Compound	Symmetry	Theory	Result
K<sub>3</sub>Y<sub>2</sub>HfS<sub>6</sub>	C2/m, no. 12	DFT-r2SCAN	Y 4d partial density of states at the Fermi level per eV per Y atom 0.82; Hf 5d partial density of states at the Fermi level per eV per Hf atom 1.50; S 3p partial density of states at the Fermi level per eV per S atom 0.078
YIr<sub>2</sub>AlB	Cmcm, no. 63	DFT-r2SCAN	Y 4d partial density of states at the Fermi level per eV per Y atom 0.49; Ir 5d partial density of states at the Fermi level per eV per Ir atom 0.38; Al 3p partial density of states at the Fermi level per eV per Al atom 0.30; B 2p partial density of states at the Fermi level per eV per B atom 0.22
Ta<sub>4</sub>V<sub>2</sub>Si<sub>3</sub>C<sub>3</sub>	C2/c, no. 15	DFT-r2SCAN	Ta 5d partial density of states at the Fermi level per eV per Ta atom 0.50; V 3d partial density of states at the Fermi level per eV per V atom 1.07; Si 3p partial density of states at the Fermi level per eV per Si atom 0.23; C 2p partial density of states at the Fermi level per eV per C atom 0.079
Ti<sub>3</sub>TaGa<sub>2</sub>N<sub>2</sub>	P3m1, no. 156	DFT-r2SCAN	Ti 3d partial density of states at the Fermi level per eV per Ti atom 0.84; Ta 5d partial density of states at the Fermi level per eV per Ta atom 0.53; Ga 4s partial density of states at the Fermi level per eV per Ga atom 0.006; Ga 4p partial density of states at the Fermi level per eV per Ga atom 0.14; N 2p partial density of states at the Fermi level per eV per N atom 0.061
SrCu<sub>4</sub>As<sub>2</sub>	R-3m, no. 166	DFT-r2SCAN	Sr 4d partial density of states at the Fermi level per eV per Sr atom 0.42; Cu 3d partial density of states at the Fermi level per eV per Cu atom 0.062; As 4s partial density of states at the Fermi level per eV per As atom 0.011; As 4p partial density of states at the Fermi level per eV per As atom 0.19
Mg2ZrZn6	P6/mmm	DFT-r2SCAN	Zr 4d partial density of states at the Fermi level per eV per Zr atom 1.89; Zn 3d partial density of states at the Fermi level per eV per Zn atom 0.013
VCoRuAl	F-43m, no. 216	DFT-r2SCAN	V 3d partial density of states at the Fermi level per eV per V atom 0.94; Co 3d partial density of states at the Fermi level per eV per Co atom 0.47; Ru 4d partial density of states at the Fermi level per eV per Ru atom 0.33; Al 3p partial density of states at the Fermi level per eV per Al atom 0.17
Zr<sub>2</sub>CTe	R3m, no. 160	DFT-r2SCAN	Zr 4d partial density of states at the Fermi level per eV per Zr atom 0.29; C 2p partial density of states at the Fermi level per eV per C atom 0.044; Te 5s partial density of states at the Fermi level per eV per Te atom 0.007; Te 5p partial density of states at the Fermi level per eV per Te atom 0.028
Hf<sub>4</sub>Pt<sub>3</sub>Au	Pm, no. 6	DFT-r2SCAN	Hf 5d partial density of states at the Fermi level per eV per Hf atom 0.61; Pt 5d partial density of states at the Fermi level per eV per Pt atom 0.11; Au 5d partial density of states at the Fermi level per eV per Au atom 0.067
Au4In3Sn3	Cm	DFT-r2SCAN	Au 5d partial density of states at the Fermi level per eV per Au atom 0.086; In 5s partial density of states at the Fermi level per eV per In atom 0.11; In 5p partial density of states at the Fermi level per eV per In atom 0.26; Sn 5s partial density of states at the Fermi level per eV per Sn atom 0.089; Sn 5p partial density of states at the Fermi level per eV per Sn atom 0.37
Ca<sub>2</sub>GeN<sub>2</sub>	P4<sub>2</sub>/mbc, no. 135	DFT-r2SCAN	Ca 3d partial density of states at the Fermi level per eV per Ca atom 0.022; Ge 4s partial density of states at the Fermi level per eV per Ge atom 0.024; Ge 4p partial density of states at the Fermi level per eV per Ge atom 0.078; N 2p partial density of states at the Fermi level per eV per N atom 0.056
Mo<sub>6</sub>PtGe	Pm-3, no. 200	DFT-r2SCAN	Mo 4d partial density of states at the Fermi level per eV per Mo atom 0.49; Pt 5d partial density of states at the Fermi level per eV per Pt atom 0.42; Ge 4s partial density of states at the Fermi level per eV per Ge atom 0.005; Ge 4p partial density of states at the Fermi level per eV per Ge atom 0.13
MnAu5Bi	P4/mmm	DFT-r2SCAN	Mn 3d partial density of states at the Fermi level per eV per Mn atom 0.23; Au 5d partial density of states at the Fermi level per eV per Au atom 0.093; Bi 6s partial density of states at the Fermi level per eV per Bi atom 0.017; Bi 6p partial density of states at the Fermi level per eV per Bi atom 0.63
V3Rh4Pd	Pmma	DFT-r2SCAN	V 3d partial density of states at the Fermi level per eV per V atom 0.71; Rh 4d partial density of states at the Fermi level per eV per Rh atom 0.48; Pd 4d partial density of states at the Fermi level per eV per Pd atom 0.39
WCo	R-3m, no. 166	DFT-r2SCAN	W 5d partial density of states at the Fermi level per eV per W atom 0.58; Co 3d partial density of states at the Fermi level per eV per Co atom 0.81
Zr<sub>2</sub>FePt<sub>3</sub>Si<sub>4</sub>	P-4m2, no. 115	DFT-r2SCAN	Zr 4d partial density of states at the Fermi level per eV per Zr atom 0.35; Fe 3d partial density of states at the Fermi level per eV per Fe atom 0.36; Pt 5d partial density of states at the Fermi level per eV per Pt atom 0.075; Si 3p partial density of states at the Fermi level per eV per Si atom 0.12
BaPdNpTe3	P21/m	r2SCAN+rVV10	Ba 5d partial density of states at the Fermi level per eV per Ba atom 0.070; Pd 4d partial density of states at the Fermi level per eV per Pd atom 0.50; Np 6d partial density of states at the Fermi level per eV per Np atom 0.094; Np 5f partial density of states at the Fermi level per eV per Np atom 0.44; Te 5s partial density of states at the Fermi level per eV per Te atom 0.005; Te 5p partial density of states at the Fermi level per eV per Te atom 0.26
La2Ir2In	P4/mbm	DFT-r2SCAN	La 5d partial density of states at the Fermi level per eV per La atom 0.37; La 4f partial density of states at the Fermi level per eV per La atom 0.053; Ir 5d partial density of states at the Fermi level per eV per Ir atom 0.38; In 5s partial density of states at the Fermi level per eV per In atom 0.061; In 5p partial density of states at the Fermi level per eV per In atom 0.33
SrGaSn2	C2/c	DFT-r2SCAN	Sr 4d partial density of states at the Fermi level per eV per Sr atom 0.31; Ga 4s partial density of states at the Fermi level per eV per Ga atom 0.056; Ga 4p partial density of states at the Fermi level per eV per Ga atom 0.28; Sn 5s partial density of states at the Fermi level per eV per Sn atom 0.063; Sn 5p partial density of states at the Fermi level per eV per Sn atom 0.46
Hf2PtAl3	P63/mmc	DFT-r2SCAN	Hf 5d partial density of states at the Fermi level per eV per Hf atom 1.18; Pt 5d partial density of states at the Fermi level per eV per Pt atom 0.28; Al 3p partial density of states at the Fermi level per eV per Al atom 0.15
MgZr3Co2	P4/mmm	DFT-r2SCAN	Zr 4d partial density of states at the Fermi level per eV per Zr atom 0.74; Co 3d partial density of states at the Fermi level per eV per Co atom 0.21
NbPdGa	I4mm	DFT-r2SCAN	Nb 4d partial density of states at the Fermi level per eV per Nb atom 0.59; Pd 4d partial density of states at the Fermi level per eV per Pd atom 0.31; Ga 4s partial density of states at the Fermi level per eV per Ga atom 0.043; Ga 4p partial density of states at the Fermi level per eV per Ga atom 0.14
LaCuZn<sub>2</sub>	Cmcm, no. 63	DFT-r2SCAN	La 5d partial density of states at the Fermi level per eV per La atom 0.85; La 4f partial density of states at the Fermi level per eV per La atom 0.086; Cu 3d partial density of states at the Fermi level per eV per Cu atom 0.052; Zn 3d partial density of states at the Fermi level per eV per Zn atom 0.009
Rb3Ce2SnS6	C2/m	r2SCAN+rVV10	Ce 5d partial density of states at the Fermi level per eV per Ce atom 0.004; Ce 4f partial density of states at the Fermi level per eV per Ce atom 5.56; Sn 5s partial density of states at the Fermi level per eV per Sn atom 0.00; Sn 5p partial density of states at the Fermi level per eV per Sn atom 0.004; S 3p partial density of states at the Fermi level per eV per S atom 0.004
Ti2Ir5ZnB2	P4/mbm	DFT-r2SCAN	Ti 3d partial density of states at the Fermi level per eV per Ti atom 0.38; Ir 5d partial density of states at the Fermi level per eV per Ir atom 0.21; Zn 3d partial density of states at the Fermi level per eV per Zn atom 0.007; B 2p partial density of states at the Fermi level per eV per B atom 0.043
Sc2ZrIr2	P-3m1	DFT-r2SCAN	Sc 3d partial density of states at the Fermi level per eV per Sc atom 0.45; Zr 4d partial density of states at the Fermi level per eV per Zr atom 0.69; Ir 5d partial density of states at the Fermi level per eV per Ir atom 0.14
Ca<sub>2</sub>RhIr<sub>3</sub>P<sub>4</sub>	P-4m2, no. 115	DFT-r2SCAN	Ca 3d partial density of states at the Fermi level per eV per Ca atom 0.22; Rh 4d partial density of states at the Fermi level per eV per Rh atom 0.52; Ir 5d partial density of states at the Fermi level per eV per Ir atom 0.33; P 3p partial density of states at the Fermi level per eV per P atom 0.25
Y<sub>2</sub>RhSn	P4/mmm, no. 123	DFT-r2SCAN	Y 4d partial density of states at the Fermi level per eV per Y atom 0.52; Rh 4d partial density of states at the Fermi level per eV per Rh atom 0.59; Sn 5s partial density of states at the Fermi level per eV per Sn atom 0.033; Sn 5p partial density of states at the Fermi level per eV per Sn atom 0.27
Ba<sub>3</sub>GaGe<sub>3</sub>	Imm2, no. 44	DFT-r2SCAN	Ba 5d partial density of states at the Fermi level per eV per Ba atom 0.49; Ga 4s partial density of states at the Fermi level per eV per Ga atom 0.045; Ga 4p partial density of states at the Fermi level per eV per Ga atom 0.33; Ge 4s partial density of states at the Fermi level per eV per Ge atom 0.038; Ge 4p partial density of states at the Fermi level per eV per Ge atom 0.18
Sr<sub>4</sub>Cu<sub>3</sub>Mn<sub>2</sub>O<sub>4</sub>Se<sub>4</sub>	C222, no. 21	DFT-r2SCAN	Sr 4d partial density of states at the Fermi level per eV per Sr atom 0.006; Cu 3d partial density of states at the Fermi level per eV per Cu atom 0.022; Mn 3d partial density of states at the Fermi level per eV per Mn atom 0.26; O 2p partial density of states at the Fermi level per eV per O atom 0.073; Se 4p partial density of states at the Fermi level per eV per Se atom 0.029
AgAu5Zn6	Immm	DFT-r2SCAN	Ag 4d partial density of states at the Fermi level per eV per Ag atom 0.030; Au 5d partial density of states at the Fermi level per eV per Au atom 0.049; Zn 3d partial density of states at the Fermi level per eV per Zn atom 0.004
La<sub>6</sub>Au<sub>2</sub>C	P2<sub>1</sub>/c, no. 14	DFT-r2SCAN	La 5d partial density of states at the Fermi level per eV per La atom 0.94; La 4f partial density of states at the Fermi level per eV per La atom 0.089; Au 5d partial density of states at the Fermi level per eV per Au atom 0.061; C 2p partial density of states at the Fermi level per eV per C atom 0.21